- Ge–H cleavage reaction of GeH3-H with NH2O⁻ in water, 3 added explicit waters, c(etchant) = 1 mol/L, direct no-adduct path instead of the lowest path located: DLPNO-CCSD(T)/CBS//B3LYP-D4 plus ωB97M-V/SMD solvation (remark: this method missed its lab check; ωB97M-V's barriers for Ge and SiGe are far above those from measured etch rates) ΔG‡ at 25 °C (maximum rise in G from the reactants or any prior minimum) 140.8 kJ/mol
- Si–C bond breaking by OH⁻ ions in aqueous solution for SiF3–CH2NH2, a cluster model of an unexposed or plasma-treated low-k dielectric film, explicit solvation by 3 further H2O, 1 mol dm⁻³ etchant, by an associative mechanism: DLPNO-CCSD(T)/CBS//B3LYP-D4 plus ωB97M-V/SMD solvation (remark: this method missed its lab check) ΔG‡ at 25 °C (maximum rise in G from the reactants or any prior minimum) 114.2 kJ/mol, log10 of the Eyring rate constant per bond (s⁻¹) at 25 °C and 1 M etchant -7.2
- aqueous oxidation of the Si-Ge bond in SiH(GeH3)(OH)-GeH3, a cluster model of SiGe, by peracetic acid with HF, 3 more H2O in the explicit shell, preassociated etchant at 1 mol/L, alternative to the lowest route, oxidation via several elementary steps: ωB97M-V/C-PCM//B3LYP-D4 (remark: this method missed its lab check; ωB97M-V's barriers for Ge and SiGe are far above those from measured etch rates) ΔG‡ at 25 °C (maximum rise in G from the reactants or any prior minimum) 89.0 kJ/mol
- water-induced Si–O bond scission in aqueous Si(OSiH3)(OH)2-OH (a molecular model of SiO2), associative route in pure H₂O, 3 explicit waters in addition to the reactants: PBE0-D3(BJ)/SMD//B3LYP-D4 (remark: this method missed its lab check) ΔG‡ at 25 °C (maximum rise in G from the reactants or any prior minimum) 79.2 kJ/mol, log10 of the Eyring rate constant per bond (s⁻¹) in pure water at 25 °C -1.1
- the aqueous cleavage of the Si-Si bond of SiH(OH)-SiH2 in the ring SiH(OH)(SiH2)5 (a cluster model of amorphous silicon) by HF, 3 further explicit waters, etchant at 1 mol/L, associative path: ωB97M-V/C-PCM//B3LYP-D4 (remark: this method missed its lab check) ΔG‡ at 25 °C (maximum rise in G from the reactants or any prior minimum) 88.0 kJ/mol, log10 of the Eyring rate constant per bond (s⁻¹) at 25 °C and 1 M etchant -2.6
- Si–N bond cleavage in SiF3-NHSi(CH3)3 (a cluster model of SiCN) by HF2⁻ in aqueous solution, explicit solvation by 3 further H2O, 1 mol dm⁻³ etchant, by an associative mechanism: ωB97M-V/C-PCM//B3LYP-D4 (remark: this method missed its lab check; ωB97M-V's Si-N barriers are far below those from measured etch rates) ΔG‡ at 25 °C (maximum rise in G from the reactants or any prior minimum) 35.4 kJ/mol, log10 of the Eyring rate constant per bond (s⁻¹) at 25 °C and 1 M etchant 6.6
- aqueous oxidation of the Si-Si bond of SiH(NH2)2-SiH3 (a cluster model of silicon-rich nitride) by HO2⁻, stepwise oxidative pathway, 1 M etchant, 3 added explicit waters: DLPNO-CCSD(T)/CBS//B3LYP-D4 plus ωB97M-V/SMD solvation (remark: this method missed its lab check; probably overstates the barrier, as another protonated group would leave first) Gibbs free energy barrier at 25 °C (largest rise from the reactants or any preceding minimum, including off-path minima) 31.3 kJ/mol, log10 of the Eyring rate constant per bond (s⁻¹) at 25 °C and 1 M etchant 7.3
- reaction of H3PO4 with WO2(OH)–OWO2OH (model compound for WO3) that cleaves the W–O linkage in aqueous solution, 1 further explicit water, etchant at 1 mol/L, an alternative to the lowest path found, a path on which the metal first binds the new group: ωB97M-V/SMD//B3LYP-D4 (remark: this method missed its lab check; the metal has fewer neighbors than in many solids, so may react far more easily than its film; the metal may hold too few waters; ωB97M-V's barriers on metals are below measured ones; forms with a further bridge, which can be much lower, were left out) ΔG‡ at 25 °C (maximum rise in G from the reactants or any prior minimum) 42.0 kJ/mol
- H3O⁺-assisted hydrolysis of Ge(SiH3)3–OH (a cluster mimicking SiGe) at the Ge–O bond in water, explicit solvation by 3 further H2O, 1 mol dm⁻³ etchant, by an associative mechanism: ωB97M-V/C-PCM//B3LYP-D4 (remark: this method missed its lab check) ΔG‡ at 25 °C (maximum rise in G from the reactants or any prior minimum) 34.9 kJ/mol, log10 of the Eyring rate constant per bond (s⁻¹) at 25 °C and 1 M etchant 6.7
- the aqueous cleavage of the Si-N bond of SiF3-N(SiH3)2 (a cluster model of silicon nitride) by HF2⁻, 4 further explicit waters, etchant at 1 mol/L, associative path: PBE0-D3(BJ)/SMD//B3LYP-D4 (remark: this method missed its lab check; ωB97M-V's Si-N barriers are far below those from measured etch rates) ΔG‡ at 25 °C (maximum rise in G from the reactants or any prior minimum) 34.9 kJ/mol, log10 of the Eyring rate constant per bond (s⁻¹) at 25 °C and 1 M etchant 6.7
- reaction of water with Ge(OH)3-OSiH3 (SiGe oxide cluster model) that breaks the Ge–O bond in aqueous solution, associative route in pure H₂O, 4 explicit waters in addition to the reactants: ωB97M-V/C-PCM//B3LYP-D4 (remark: this method missed its lab check) ΔG‡ at 25 °C (maximum rise in G from the reactants or any prior minimum) 60.4 kJ/mol, log10 of the Eyring rate constant per bond (s⁻¹) in pure water at 25 °C 2.2
- the aqueous cleavage of the Si-Ge bond of SiH2(OH)-Ge(SiH3)3 (a cluster model of SiGe) by F⁻, 3 further explicit waters, etchant at 1 mol/L, associative path: LC-ωPBE-D3(BJ)/SMD//B3LYP-D4 (remark: this method missed its lab check; ωB97M-V's barriers for Ge and SiGe are far above those from measured etch rates) ΔG‡ at 25 °C (maximum rise in G from the reactants or any prior minimum) 42.5 kJ/mol, log10 of the Eyring rate constant per bond (s⁻¹) at 25 °C and 1 M etchant 5.3
- the aqueous cleavage of the Si-O bond of SiF-O at a bridgehead of the cage Si(OSiH2O)3SiH (a cluster model of SiO2) by F⁻, 3 further explicit waters, etchant at 1 mol/L, an alternative to the lowest path found, associative path: ωB97M-V/C-PCM//B3LYP-D4 (remark: this method missed its lab check) ΔG‡ at 25 °C (maximum rise in G from the reactants or any prior minimum) 54.7 kJ/mol
- water-induced Ti–O bond scission in aqueous Ti(OH)3-OTi(OH)3 (a molecular model of TiO2), pure-water hydrolysis, 4 explicit water molecules added: ωB97M-V/C-PCM//B3LYP-D4 (remark: this method missed its lab check; the metal has fewer neighbors than in many solids, so may react far more easily than its film; the metal may hold too few waters; ωB97M-V's barriers on metals are below measured ones; forms with a further bridge, which can be much lower, were left out) ΔG‡ at 25 °C (maximum rise in G from the reactants or any prior minimum) 50.8 kJ/mol, log10 of the Eyring rate constant per bond (s⁻¹) in pure water at 25 °C 3.9
- cleavage of the Ge–Ge bond in the Ge cluster model Ge(GeH3)(OH)2-GeH3 by aqueous HF2⁻, 4 added explicit waters, c(etchant) = 1 mol/L, direct no-adduct path instead of the lowest path located: ωB97M-V/SMD//B3LYP-D4 (remark: this method missed its lab check; ωB97M-V's barriers for Ge and SiGe are far above those from measured etch rates) ΔG‡ at 25 °C (maximum rise in G from the reactants or any prior minimum) 118.1 kJ/mol
- Ti(OSiH3)2(OH)-OSiH3 + HF2⁻ reaction in water (Ti–O bond breaking, Ti silicate cluster model), 3 additional explicit H₂O, etchant at 1 mol L⁻¹, path starting with binding of the new group at the metal center: ωB97M-V/SMD//B3LYP-D4 (remark: this method missed its lab check; rough, as its top isn't a saddle; the metal has fewer neighbors than in many solids, so may react far more easily than its film; the metal may hold too few waters; ωB97M-V's barriers on metals are below measured ones; forms with a further bridge, which can be much lower, were left out) ΔG‡ at 25 °C (maximum rise in G from the reactants or any prior minimum) 45.3 kJ/mol, log10 of the Eyring rate constant per bond (s⁻¹) at 25 °C and 1 M etchant 4.9
- Ge–Si bond cleavage in Ge(SiH3)(OH)2-SiH3 (a cluster model of SiGe) by OH⁻ in aqueous solution, explicit solvation by 6 further H2O, 1 mol dm⁻³ etchant, by an associative mechanism: LC-ωPBE-D3(BJ)/SMD//B3LYP-D4 (remark: this method missed its lab check; ωB97M-V's barriers for Ge and SiGe are far above those from measured etch rates) ΔG‡ at 25 °C (maximum rise in G from the reactants or any prior minimum) 85.4 kJ/mol, log10 of the Eyring rate constant per bond (s⁻¹) at 25 °C and 1 M etchant -2.2
- aqueous OH⁻ etching of the Si–Si bond in Si(OH)3-SiH2BH3⁻, a cluster model of B-doped Si, extra explicit waters: 3, etchant: 1 M, mechanism: associative, path: alternative to the lowest found: r2SCAN-D4/SMD//B3LYP-D4 (remark: this method missed its lab check; continuum solvation is poor at so high a charge) ΔG‡ at 25 °C (maximum rise in G from the reactants or any prior minimum) 90.9 kJ/mol
- aqueous Zn–S oxidation reaction between Br2 and the Zn(OH)(H2O)2–SH molecular cluster model of ZnS, stepwise oxidative pathway, 1 M etchant, 3 added explicit waters: LC-ωPBE-D3(BJ)/SMD//B3LYP-D4 (remark: this method missed its lab check; the metal has fewer neighbors than in many solids, so may react far more easily than its film; the metal may hold too few waters; ωB97M-V's barriers on metals are below measured ones) ΔG‡ at 25 °C (maximum rise in G from the reactants or any prior minimum) 53.1 kJ/mol, log10 of the Eyring rate constant per bond (s⁻¹) at 25 °C and 1 M etchant 3.5
- the aqueous cleavage of the Si-H bond of Si(SiH3)2F-H (a cluster model of silicon) by water (helped by NH3), 3 further explicit waters, etchant at 1 mol/L, associative path: r2SCAN-D4/SMD//B3LYP-D4 (remark: this method missed its lab check) ΔG‡ at 25 °C (maximum rise in G from the reactants or any prior minimum) 30.7 kJ/mol, log10 of the Eyring rate constant per bond (s⁻¹) at 25 °C and 1 M etchant 7.4
- the aqueous cleavage of the Si-O bond of SiF3-OTi(OH)3 (a cluster model of a silicate of Ti) by water (helped by H3PO4), 3 further explicit waters, etchant at 1 mol/L, associative path: ωB97M-V/SMD//B3LYP-D4 (remark: this method missed its lab check; the metal has fewer neighbors than in many solids, so may react far more easily than its film; the metal may hold too few waters; forms with a further bridge, which can be much lower, were left out) Gibbs free energy barrier at 25 °C (largest rise from the reactants or any preceding minimum, including off-path minima) 53.9 kJ/mol, log10 of the Eyring rate constant per bond (s⁻¹) at 25 °C and 1 M etchant 3.4
- Mo–N bond cleavage in MoO2(OH)-NHMoO2OH (a cluster model of an oxidized molybdenum nitride surface) by HF in aqueous solution, 3 additional explicit H₂O, etchant at 1 mol L⁻¹, path starting with binding of the new group at the metal center: ωB97M-V/SMD//B3LYP-D4 (remark: this method missed its lab check; the metal has fewer neighbors than in many solids, so may react far more easily than its film; the metal may hold too few waters; ωB97M-V's barriers on metals are below measured ones; forms with a further bridge, which can be much lower, were left out) ΔG‡ at 25 °C (maximum rise in G from the reactants or any prior minimum) 20.7 kJ/mol, log10 of the Eyring rate constant per bond (s⁻¹) at 25 °C and 1 M etchant 9.2
- reaction of HCl with Ti(OH)F2–OTi(OH)3 (model compound for TiO2) that cleaves the Ti–O linkage in aqueous solution, 1 M pre-complexed etchant, +3 explicit H2O, new metal-ligand bond forms first: ωB97M-V/C-PCM//B3LYP-D4 (remark: this method missed its lab check; the vibrations don't confirm a saddle; the metal has fewer neighbors than in many solids, so may react far more easily than its film; the metal may hold too few waters; ωB97M-V's barriers on metals are below measured ones; forms with a further bridge, which can be much lower, were left out) Gibbs free energy barrier at 25 °C (largest rise from the reactants or any preceding minimum, including off-path minima) 54.9 kJ/mol, per-bond log10 TST rate (rate in s⁻¹) for 1 M preassociated etchant at T = 25 °C 3.2
- reaction of the F⁻ anion with SiH2(GeH3)–GeH3 (model compound for SiGe) that cleaves the Si–Ge linkage in water, +1 explicit H2O, [etchant] = 1 M, associative route: DLPNO-CCSD(T)/CBS//B3LYP-D4 plus ωB97M-V/SMD solvation (remark: this method missed its lab check; with so few waters the barrier may be far off; ωB97M-V's barriers for Ge and SiGe are far above those from measured etch rates) ΔG‡ at 25 °C (maximum rise in G from the reactants or any prior minimum) 47.8 kJ/mol, log10 of the Eyring rate constant per bond (s⁻¹) at 25 °C and 1 M etchant 4.4
- Si–C bond breaking by OH⁻ ions in aqueous solution for SiF3–CH2F, a cluster model of an unexposed or plasma-treated low-k dielectric film, explicit solvation by 3 further H2O, 1 mol dm⁻³ etchant, by an associative mechanism: r2SCAN-D4/SMD//B3LYP-D4 (remark: this method missed its lab check) ΔG‡ at 25 °C (maximum rise in G from the reactants or any prior minimum) 123.8 kJ/mol, log10 of the Eyring rate constant per bond (s⁻¹) at 25 °C and 1 M etchant -8.9
- H3PO4-induced Si–N bond scission at the SiF2-NH unit of the silicon nitride model ring SiF2NH(SiH2NH)3 in water, explicit solvation by 3 further H2O, 1 mol dm⁻³ etchant, by an associative mechanism: r2SCAN-D4/SMD//B3LYP-D4 (remark: this method missed its lab check; ωB97M-V's Si-N barriers are far below those from measured etch rates) ΔG‡ at 25 °C (maximum rise in G from the reactants or any prior minimum) 45.7 kJ/mol, log10 of the Eyring rate constant per bond (s⁻¹) at 25 °C and 1 M etchant 4.8
- H3PO4-mediated Si–N bond cleavage in the Si(OH)3-NHSi(OH)3 cluster model of SiN_x in water, extra explicit waters: 3, etchant: 1 M, mechanism: associative, path: alternative to the lowest found: r2SCAN-D4/SMD//B3LYP-D4 (remark: this method missed its lab check; ωB97M-V's Si-N barriers are far below those from measured etch rates) ΔG‡ at 25 °C (maximum rise in G from the reactants or any prior minimum) 25.7 kJ/mol
- the aqueous cleavage of the Si-Ge bond of Si(SiH3)2(OH)-GeH3 (a cluster model of SiGe) by OH⁻, 3 further explicit waters, etchant at 1 mol/L, associative path: ωB97M-V/C-PCM//B3LYP-D4 (remark: this method missed its lab check; ωB97M-V's barriers for Ge and SiGe are far above those from measured etch rates) ΔG‡ at 25 °C (maximum rise in G from the reactants or any prior minimum) 51.1 kJ/mol, log10 of the Eyring rate constant per bond (s⁻¹) at 25 °C and 1 M etchant 3.8
- aqueous Si(SiH3)3-H + H2O reaction (Si-H cleavage, Si cluster model), associative route in pure H₂O, 4 explicit waters in addition to the reactants: ωB97M-V/C-PCM//B3LYP-D4 (remark: this method missed its lab check) ΔG‡ at 25 °C (maximum rise in G from the reactants or any prior minimum) 141.4 kJ/mol, log10 of the Eyring rate constant per bond (s⁻¹) in pure water at 25 °C -12.0
- reaction of HF with SiH(GeH3)2–OH (model compound for SiGe) that cleaves the Si–O linkage in aqueous solution, explicit solvation by 3 further H2O, 1 mol dm⁻³ etchant, by an associative mechanism: ωB97M-V/C-PCM//B3LYP-D4 (remark: this method missed its lab check) ΔG‡ at 25 °C (maximum rise in G from the reactants or any prior minimum) 66.5 kJ/mol, log10 of the Eyring rate constant per bond (s⁻¹) at 25 °C and 1 M etchant 1.1
- H3O⁺-assisted hydrolysis of WO2(OH)–OWO2OH (a cluster mimicking WO3) at the W–O bond in water, microsolvated by 6 additional H2O, c(etchant) = 1 mol/L, bond hydrolysis: LC-ωPBE-D3(BJ)/SMD//B3LYP-D4 (remark: this method missed its lab check; the metal has fewer neighbors than in many solids, so may react far more easily than its film; the metal may hold too few waters; ωB97M-V's barriers on metals are below measured ones; forms with a further bridge, which can be much lower, were left out) ΔG‡ at 25 °C (maximum rise in G from the reactants or any prior minimum) 52.6 kJ/mol, log10 of the Eyring rate constant per bond (s⁻¹) at 25 °C and 1 M etchant 3.6
- oxidation by aqueous ClO⁻ of the Si-Si back bond of SiH-Si at a corner of an H-capped Si10 cluster ((111) model), stepwise oxidative pathway, 1 M etchant, 3 added explicit waters: ωB97M-V/C-PCM//B3LYP-D4 (remark: this method missed its lab check; only the oxidant's O transfer was searched, and its Cl transfer may be much faster) ΔG‡ at 25 °C (maximum rise in G from the reactants or any prior minimum) 58.2 kJ/mol, log10 of the Eyring rate constant per bond (s⁻¹) at 25 °C and 1 M etchant 2.6